Computed values

r²SCAN+rVV10 gives double perovskite Ca2MgWO6 (010) a surface energy per unit area of 1.44 J/m^2.
r2SCAN predicts that Ta2Fe3Ga (21-30) in P63/mmc has a surface energy per unit area of 2.69 J/m^2.
r2SCAN gives TlSc4N3 (0001) in P63/mmc a surface energy per unit area of 1.74 J/m^2.
r²SCAN+U predicts that BiNi2BP2O10 (130) in P21/m has a surface energy per unit area of 0.78 J/m^2.
r2SCAN gives SrRh12B6 (13-41) in R-3m a surface energy per unit area of 2.03 J/m^2.
r2SCAN predicts that Sc2Zr2Co2In5 (10-1) in P2/m has a surface energy per unit area of 1.10 J/m^2.
r²SCAN+rVV10 predicts that ordered Mg0.2Zn0.8Se (10-11) in P3m1 has a surface energy per unit area of 0.60 J/m^2.
r2SCAN predicts that Ta5W4 (112) in I4/mmm has a surface energy per unit area of 3.14 J/m^2.
r2SCAN predicts that Y2Se (10-17) in R-3m has a surface energy per unit area of 0.89 J/m^2.
r²SCAN+rVV10 predicts that CsZn4P3 (001) in P4/mmm (remark: may be polar) has a surface energy per unit area of 0.98 J/m^2.
r2SCAN predicts that the (01-18) surface of Sc3MgAu4 in R-3m has a surface energy per unit area of 1.17 J/m^2.
r2SCAN predicts that a (20-21)-oriented surface of yuanjiangite (AuSn) has a surface energy per unit area of 0.66 J/m^2.